First-principles data

r2SCAN meta-GGA run on KPbTa2O6 (Fm-3m) finished: Poisson's ratio from the Hill-averaged bulk and shear moduli = 0.303, longitudinal wave velocity of the polycrystalline aggregate = 6.111 km/s, polycrystalline shear wave velocity = 3.247 km/s, Debye characteristic temperature from elastic data = 458.8 K
DFT (PBEsol) run on As3Cd2CsMg2 (No. 99) finished: average volume per atom = 26.6 Å^3/atom
HSE06 hybrid DFT run on Ba2BiKO5 (No. 71), -0.5% isotropic strain within the (010) plane finished: computed energy band gap = 3.12 eV
r2SCAN meta-GGA run on AsCs2PSr2 (No. 99) finished: electron effective mass = 0.26 m_e